Computed values

optB88-vdW//r2SCAN+rVV10 gives the reaction Ru(chd)(CO)2* + H2 → RuH(CO)2(chd·H)* (and then RuC8H10O2 leaves to the gas) on product state of Ru(chd)(CO)<sub>3</sub> → Ru(chd)(CO)<sub>2</sub>* + CO on amorphous Ta<sub>2</sub>O<sub>5</sub> with 4.7 OH per nm² (1.27 nm² surface unit cell) (remark: not checked against measurements; one patch of a glass that a learned potential made; the precursor's own reaction is doubtful; the slab has a lower form) a reaction energy (from the separated reactants to the adsorbed products) of -0.36 eV, a reaction energy (from the separated reactants to the separated products) of 0.90 eV and a desorption energy of the gaseous product of 1.27 eV. rev-vdW-DF2//r2SCAN+rVV10 gives the reaction Ru(C6H6)* + H2 → RuH(C6H6·H)* on hydroxylated monoclinic ZrO2(-111), with 4.5 bridging OH per nm², carrying the product of Ru(C6H6)(chd) → Ru(C6H6)* + chd (1.33 nm² surface unit cell) (remark: not checked against measurements; the path runs on past a lower product) a reaction energy (from the separated reactants to the adsorbed products) of 0.15 eV. RPBE//r2SCAN+rVV10 predicts that the reaction C4H9S* → C4H9* + S* at a full inhibitor layer of butanethiol (bound by BuSH → C4H9S* + ½ H2; 5.7 per nm²) on Ir(111) (clean surface) (1.59 nm² surface unit cell) (remark: r2SCAN+rVV10 missed its lab check on layers' densities and losses; the products may lie far above their lowest places) has a reaction energy (to the adsorbed products) of 0.49 eV. HSE06-D3(BJ)//r2SCAN+rVV10 gives the reaction Ru(tmm)(CO)3 → Ru(tmm)(CO)2* + CO (Ru(tmm)(CO)3 = tricarbonyl(trimethylenemethane)ruthenium) on low-cristobalite SiO<sub>2</sub>(101) carrying 4.9 surface-bound OCH<sub>3</sub> species per nm² (1.63 nm² surface unit cell) (remark: not checked against measurements) a reaction energy (from the separated reactants to the adsorbed products) of 1.01 eV, a reaction energy (from the separated reactants to the separated products) of 1.13 eV and a desorption energy of the gaseous product of 0.12 eV. transition-state theory on rev-vdW-DF2//r2SCAN+rVV10 predicts that the reaction [C2H6N]* + MoO2Cl2 → Cl* + [C2H6N]MoO2Cl at a full inhibitor layer of (dimethylamino)trimethylsilane (bound by SiMe3(NMe2) + F* → C2H6N* + SiC3H9F; 2.5 per nm²) on a-HfO<sub>2</sub> surface covered with fluorine at 6.7 atoms/nm² (1.19 nm² slab cell, gas phase at 10 Pa) (remark: not checked against measurements; from a constrained structure, not a true saddle; one patch of a glass that a learned potential made; the slab has a lower form; with estimated vibrations) has a Arrhenius activation energy of the reaction from the adsorbed state (400 °C) of 1.17 eV, a log10 of the rate constant of the reaction from the adsorbed state in s⁻¹ (400 °C) of 4.5, a log10 of the reverse rate constant in s⁻¹ (400 °C) of 12.1 and a log10 of the reaction probability per collision (400 °C) of -6.7. optB88-vdW//r2SCAN+rVV10 predicts that the reaction Ru(acac)2(CO)2 → Ru(acac)(CO)2* + acac* (Ru(acac)2(CO)2 = bis(acetylacetonato)dicarbonylruthenium) at a full inhibitor layer of butanethiol (bound by BuSH → C4H9S* + ½ H2; 5.7 per nm²) on bare Ru(0001) (1.57 nm² cell) (remark: not checked against measurements; a structure isn't fully relaxed; a surface atom is drawn up, over an unknown barrier; from a constrained structure, not a true saddle) has a transition-state energy (relative to the separated reactants) of 6.91 eV, an activation barrier (from the adsorbed state) of 7.72 eV and a shift of the transition-state energy by the inhibitor (inhibited less uninhibited surface, each at its best site) of 9.52 eV. transition-state theory on optB88-vdW//r2SCAN+rVV10 gives the reaction [C9H21NO3Si]H* + HfCl4 → [C9H21NO3Si]HfCl3* + HCl at a full inhibitor layer of (3-aminopropyl)triethoxysilane (bound by APTES → SiC9H22NO3* + H*; 1.7 per nm²) on a-Si<sub>3</sub>N<sub>4</sub> with 4.3 NH<sub>2</sub>/nm² and 4.3 NH/nm² (1.16 nm² slab cell, gas phase at 10 Pa) (remark: not checked against measurements; from a constrained structure, not a true saddle; its edge-sharing tetrahedra may be unusually reactive; one patch of a glass that a learned potential made; the products lie above the transition state; the reference layer relaxed to a lower form; the slab has a lower form; with estimated vibrations) a log10 of the net rate per site in s⁻¹, ignoring competing reactions (150 °C) of -6.4, a log10 of the net rate per site in s⁻¹, ignoring competing reactions (250 °C) of -2.5 and a log10 of the net rate per site in s⁻¹, ignoring competing reactions (350 °C) of 0.0. r2SCAN+rVV10 gives MoCl5 adsorbed on a full inhibitor layer of butylphosphonic acid (bound by BuPO3H2 → PC4H10O3* + ½ H2; 4.8 per nm²), less one molecule per cell, on Pt(111) (clean surface) (1.67 nm² surface unit cell) (remark: not checked against measurements; the reference layer relaxed to a lower form) a molecular adsorption energy (negative if bound) of -2.05 eV. rev-vdW-DF2//r2SCAN+rVV10 gives the reaction O-H* + MoO2Cl2 → O-MoO2Cl* + HCl at a full inhibitor layer of butanethiol (bound by BuSH + OH* → C4H9S* + H2O; 5.7 per nm²), less one molecule per cell, on wurtzite-structure (B4) CoO(0001) with 5.7 bridging OH per nm², standing in for the native oxide of cobalt (1.40 nm² surface unit cell) (remark: not checked against measurements; from a constrained structure, not a true saddle; its electronic state is in doubt; the top may be a constrained point on the way into the layer; this method nearly closes the oxide's gap) a transition-state energy (relative to the separated reactants) of -0.27 eV and a shift of the transition-state energy by the inhibitor (inhibited less uninhibited surface, each at its best site) of 1.00 eV. transition-state theory on rev-vdW-DF2//r2SCAN+rVV10 predicts that the reaction Si(OH)(OtBu)3 → Si(OtBu)3* + OH* (Si(OH)(OtBu)3 = tris(tert-butoxy)(hydroxy)silane) at a full inhibitor layer of aniline (bound by aniline → C6H6N* + ½ H2; 2.6 per nm²) on Mo(110) (clean surface) (1.54 nm² slab cell, gas phase at 10 Pa) (remark: not checked against measurements; an unconfirmed saddle; the inhibitors move aside, over an unknown barrier; with estimated vibrations) has a log10 of the rate constant of the reaction from the adsorbed state in s⁻¹ (250 °C) of -17.6. transition-state theory on optB88-vdW//r2SCAN+rVV10 gives the reaction LaCp3 → C15H14La* + H* (by C-H scission; LaCp3 = tris(cyclopentadienyl)lanthanum) at a full inhibitor layer of aniline (bound by aniline → C6H6N* + ½ H2; 2.7 per nm²) on bare W(110) (1.48 nm² cell, gas at 10 Pa) (remark: not checked against measurements; an unconfirmed saddle; the inhibitors move aside, over an unknown barrier; with estimated vibrations) a Arrhenius activation energy of the reaction from the adsorbed state (250 °C) of 1.58 eV, a log10 of the rate constant of the reaction from the adsorbed state in s⁻¹ (250 °C) of -2.1, a log10 of the reverse rate constant in s⁻¹ (250 °C) of 5.9 and a log10 of the reaction probability per collision (250 °C) of -7.3. transition-state theory on rev-vdW-DF2//r2SCAN+rVV10 predicts that the reaction [C6H6N]* + Ta(NMe2)5 → NMe2* + [C6H6N]Ta(NMe2)4* (Ta(NMe2)5 = pentakis(dimethylamido)tantalum) at a full inhibitor layer of aniline (bound by aniline → C6H6N* + ½ H2; 3.9 per nm²) on distorted bare cubic TaN(100) surface (1.54 nm² slab cell, gas phase at 10 Pa) (remark: not checked against measurements; from a constrained structure, not a true saddle; its electronic state is in doubt; the final products' energy is unknown; the ideal slab's distortion is peculiar to this cell; with estimated vibrations) has a log10 of the net rate per site in s⁻¹, ignoring competing reactions (150 °C) of -94.0, a log10 of the net rate per site in s⁻¹, ignoring competing reactions (250 °C) of -77.2 and a log10 of the net rate per site in s⁻¹, ignoring competing reactions (350 °C) of -65.7.